DFT results

* ordered HgSe0.75S0.25(114) surface (P-4m2, No. 115): r2SCAN+rVV10 surface formation energy 0.32 J/m2
* AlMoO3(001) surface (P21/m, No. 11): r2SCAN+U surface formation energy 0.59 J/m2
* Zr2Ti2N3 (C2/m), (101) surface: r2SCAN meta-GGA surface formation energy 1.90 J/m2
* zinc-blende GaSb(331) surface (F-43m, No. 216): r2SCAN meta-GGA (remark: may be polar) surface formation energy 0.73 J/m2
* Ni2O7V2(010) surface (P21/c, No. 14): r2SCAN meta-GGA surface formation energy 0.74 J/m2
* ordered Ga0.75Al0.25Sb(100) surface (P-43m, No. 215): r2SCAN+rVV10 surface formation energy 0.86 J/m2
* CoMn3Si4(10-11) surface (R3, No. 146): r2SCAN meta-GGA surface formation energy 1.81 J/m2
* wurtzite-derived N2SiZn(210) surface: r2SCAN+rVV10 surface formation energy 2.48 J/m2
* C2NbV2(01-18) surface (R-3m, No. 166): r2SCAN meta-GGA surface formation energy 2.28 J/m2
* C3Nb2Ti(131) surface (C2/m, No. 12): r2SCAN meta-GGA surface formation energy 1.65 J/m2
* La2Ni4AlSi3 (P-4m2), (103) surface, no spin: r2SCAN meta-GGA surface formation energy 1.37 J/m2
* B3InO6(021) surface (C2, No. 5): r2SCAN meta-GGA surface formation energy 0.92 J/m2
* Be2P4SiSn(123) surface (I-4, No. 82): r2SCAN meta-GGA (remark: may be polar) surface formation energy 1.18 J/m2
* Ag6Cd(35-81) surface (R-3, No. 148): r2SCAN meta-GGA surface formation energy 0.95 J/m2
* Ba3La4O9(10-17) surface (R3, No. 146): r2SCAN meta-GGA surface formation energy 0.75 J/m2
* Mo3N2 (C2/m), (131) surface: r2SCAN meta-GGA surface formation energy 2.23 J/m2
* Mg2Ga2Te2Se3 (P-3m1), (0001) surface: r2SCAN+rVV10 surface formation energy 0.13 J/m2
* Cu2SiSe3 (Cc), (101) surface: r2SCAN+rVV10 (remark: may be polar) surface formation energy 0.57 J/m2
* Ca3InN3(0001) surface (P63/m, No. 176): r2SCAN meta-GGA surface formation energy 0.63 J/m2
* Br6Cs2NaSb(210) surface (Fm-3m, No. 225): r2SCAN+rVV10 surface formation energy 0.25 J/m2
* CsO6Te2(02-21) surface (R-3m, No. 166): r2SCAN meta-GGA surface formation energy 0.71 J/m2
* Be3Ta2Zn(11-21) surface (P63/mmc, No. 194): r2SCAN+rVV10 surface formation energy 3.07 J/m2
* BaPd4Bi2 (I4/mcm), (110) surface: r2SCAN meta-GGA surface formation energy 0.79 J/m2
* Sc3AgGa2 (P-3m1), (12-34) surface: r2SCAN meta-GGA surface formation energy 1.40 J/m2